Simulation summary

## Si-Si bond cleavage in Si(SiH3)2(OH)-SiH3 (a cluster model of silicon) by OH⁻ in aqueous solution, 3 additional explicit H₂O, etchant at 1 mol L⁻¹, associative reaction path
ωB97M-V/SMD//B3LYP-D4 results
remark: this method missed its lab check
product-complex free energy at 25 °C, referenced to the free reactants: -96.6 kJ mol⁻¹

## the aqueous cleavage of the Si-P bond of SiH2(OH)-PH2 (a cluster model of phosphorus-doped silicon) by F⁻, 3 further explicit waters, etchant at 1 mol/L, associative path
DLPNO-CCSD(T)/CBS//B3LYP-D4 plus ωB97M-V/SMD solvation results
remark: this method missed its lab check
product-complex free energy at 25 °C, referenced to the free reactants: -40.9 kJ mol⁻¹

## hydrolytic Si–N scission mediated by aqueous NH3 in a SiF3-NHSiH3 cluster representing silicon nitride, 3 additional explicit H₂O, etchant at 1 mol L⁻¹, associative reaction path
PBE0-D3(BJ)/SMD//B3LYP-D4 results
remark: this method missed its lab check
product-complex free energy at 25 °C, referenced to the free reactants: -60.4 kJ mol⁻¹

## H3PO4-mediated hydrolytic Si-O cleavage of SiF3-OB(OH)2 (a cluster representing borosilicate glass) in water, 3 additional explicit H₂O, etchant at 1 mol L⁻¹, associative reaction path
ωB97M-V/C-PCM//B3LYP-D4 results
remark: this method missed its lab check
product-complex free energy at 25 °C, referenced to the free reactants: 9.3 kJ mol⁻¹

## the aqueous cleavage of the Si-Si bond of Si(SiH3)2(OH)-SiH3 (a cluster model of silicon) by HF with H3O⁺, 3 further explicit waters, etchant at 1 mol/L, its parts already together, associative path
r²SCAN-D4/SMD//B3LYP-D4 results
remark: this method missed its lab check; a structure keeps a stray imaginary mode
product-complex free energy at 25 °C, referenced to the free reactants: -71.7 kJ mol⁻¹

## hydrolytic Si–N scission mediated by aqueous H2SO4 in a Si(OH)3-N(SiH3)2 cluster representing silicon nitride, extra explicit H2O: 3, etchant: 1 mol/L, preassociated, mechanism: associative
ωB97M-V/SMD//B3LYP-D4 results
remark: this method missed its lab check
product-complex free energy at 25 °C, referenced to the free reactants: 2.1 kJ mol⁻¹

## low-k OSG Si-O scission by HF with HCl (aqueous, cluster model Si(CH3)(OH)2-OSiH3), extra explicit H2O: 3, etchant: 1 mol/L, preassociated, mechanism: associative
LC-ωPBE-D3(BJ)/SMD//B3LYP-D4 results
remark: this method missed its lab check
product-complex free energy at 25 °C, referenced to the free reactants: 8.9 kJ mol⁻¹

## the aqueous oxidation of the Si-Si bond of SiH2(OH)-SiH3 (a cluster model of silicon) by H2O2, 3 further explicit waters, etchant at 1 mol/L, multistep oxidation
PBE0-D3(BJ)/SMD//B3LYP-D4 results
remark: this method missed its lab check
product-complex free energy at 25 °C, referenced to the free reactants: -499.2 kJ mol⁻¹

## Si–Si bond cleavage in the SiGe cluster model SiH2(OH)-Si(SiH3)(GeH3)2 by F⁻ in aqueous solution, 3 additional explicit H₂O, etchant at 1 mol L⁻¹, associative reaction path
r²SCAN-D4/SMD//B3LYP-D4 results
remark: this method missed its lab check
product-complex free energy at 25 °C, referenced to the free reactants: -47.4 kJ mol⁻¹

## aqueous reaction Si(OSiH3)(NH2)2-NHSiH3 + H2O (Si-N bond cleavage, silicon oxynitride cluster model), extra explicit H2O: 3, medium: pure water, mechanism: associative
ωB97M-V/C-PCM//B3LYP-D4 results
remark: this method missed its lab check
product-complex free energy at 25 °C, referenced to the free reactants: -19.3 kJ mol⁻¹

## the aqueous cleavage of the Zn-O bond of Zn(OH)(H2O)2-OSn(OH)3 (a cluster model of an oxide of In, Ga, Zn or Sn, such as IGZO or ITO) by HF2⁻, 3 further explicit waters, etchant at 1 mol/L, a path on which the metal first binds the new group
LC-ωPBE-D3(BJ)/SMD//B3LYP-D4 results
remark: this method missed its lab check; includes the metal's uptake of water; the metal may hold too few waters; forms with a further bridge, which can be much lower, were left out
product-complex free energy at 25 °C, referenced to the free reactants: -89.0 kJ mol⁻¹

## Si(OH)3–OSiH3 + H2O (aqueous Si–O cleavage assisted by H3PO4, SiO2 cluster model), 3 additional explicit H₂O, etchant at 1 mol L⁻¹, associative reaction path
r²SCAN-D4/SMD//B3LYP-D4 results
remark: this method missed its lab check
product-complex free energy at 25 °C, referenced to the free reactants: 14.0 kJ mol⁻¹

## hydrolytic Si–N scission mediated by aqueous NH3 in a Si(OH)3-NHSiH3 cluster representing silicon nitride, 3 additional explicit H₂O, etchant at 1 mol L⁻¹, associative reaction path
ωB97M-V/C-PCM//B3LYP-D4 results
remark: this method missed its lab check
product-complex free energy at 25 °C, referenced to the free reactants: -5.7 kJ mol⁻¹

## aqueous cleavage of the Si-N bond of Si(OSi(OH)3)(OH)2-NHSiH3 (a cluster model of nitride with silica on it) by F⁻, 3 additional explicit H₂O, etchant at 1 mol L⁻¹, associative reaction path
r²SCAN-D4/SMD//B3LYP-D4 results
remark: this method missed its lab check
product-complex free energy at 25 °C, referenced to the free reactants: -29.2 kJ mol⁻¹

## the aqueous cleavage of the Si-Ge bond of Si(GeH3)(OH)2-GeH3 (a cluster model of SiGe) by OH⁻ with N(CH3)4⁺, 3 further explicit waters, etchant at 1 mol/L, its parts already together, associative path
PBE0-D3(BJ)/SMD//B3LYP-D4 results
remark: this method missed its lab check
product-complex free energy at 25 °C, referenced to the free reactants: -103.2 kJ mol⁻¹

## aqueous cleavage of the Si-Si bond of SiH2-SiH2 in the ring SiH2(SiH2)3 (a cluster model of amorphous silicon) by HF, 3 additional explicit H₂O, etchant at 1 mol L⁻¹, associative reaction path
ωB97M-V/SMD//B3LYP-D4 results
remark: this method missed its lab check
product-complex free energy at 25 °C, referenced to the free reactants: -100.2 kJ mol⁻¹